Computed values

DFT-HSE06 predicts that Bi2Pb4Te7 [R-3m, no. 166] has a computed least direct gap of 0.98 eV and a computed band gap with spin-orbit coupling of 0.00 eV.
DFT-r2SCAN predicts that Zn3HgTe4 [Pmn2_1, no. 31] (gap: HSE06, wavelength: 589, thickness: 500) has a computed Kane energy of the transition across the least direct gap of 7.96 eV.
HSE06, as a correction to r2SCAN+rVV10 predicts that the (1 1 0) face of zinc-blende magnesium sulfide has an ionisation energy by HSE06 of 7.22 eV and an electron affinity by HSE06 at the most stable face of 2.65 eV.
DFT-r2SCAN gives a neutral Pt vacancy in Ca3Pt2Zn [Pnma] (Pt-rich) a defect formation energy of 2.0 eV.
the study of a molecule's splitting in DFT (r2SCAN, on a path from the gas that only a learned potential relaxed) gives the (3 1 -1) face of Nb2Zr2C3 [C2/m, no. 12] (remark: on (31−1)) a barrier to splitting gaseous H2O in r2SCAN of 0.00 eV.
DFT-r2SCAN gives a neutral Br-site vacancy in Ba2AsBr [R-3m, no. 166] (under bromine-rich conditions) a defect formation energy of 4.3 eV.
DFT-r2SCAN predicts that CuYAs2 [P4/nmm, no. 129] has an energy of formation of -0.9 eV per atom.
an optimally tuned hybrid (PBE-based) gives barium arsenate [R-3m, no. 166] a tuned share of exact exchange at short range of 29.4 % and a spread of the Wannier function that it's tuned on of 2.08 Å².